Computed values

| Crystal | Symmetry | Functional | Result |
|---|---|---|---|
| C11H18O4 | P21, monoclinic | r²SCAN+rVV10 | average net Bader charge per C atom 0.28 e; average net Bader charge per H atom 0.10 e; average net Bader charge per O atom -1.20 e |
| lanthanum aluminum americium oxide (LaAl2AmO6) | Imm2, orthorhombic | r²SCAN shifted to the HSE06 gap | n∞ 2.06; clamped-ion dielectric permittivity ε(∞) 4.24; optical constant n at 589 nm 2.14; long-wavelength Δn 0.090; optical birefringence at 589 nm 0.148; Abbe's number 12 |